monoclinic hafnium oxide, magnesium interstitial, in the q = +2 charge state | r2SCAN | interatomic distance r(Mg–O) to the 4th closest O atom: 2.01 Å | k_stretch(Mg–O) for the 4th nearest O: 4.0 eV/Å² | interatomic distance r(Mg–O) to the 5th closest O atom: 2.08 Å | k_stretch(Mg–O) for the 5th nearest O: 2.1 eV/Å² | distance between Mg and its nearest Hf neighbour: 2.51 Å | spring constant for stretching between magnesium and the closest hafnium atom: 10.1 eV/Å²